Calculated properties

1. NaSrPS4(001) surface [P21/m]: r2SCAN+rVV10 ionisation energy 5.25 eV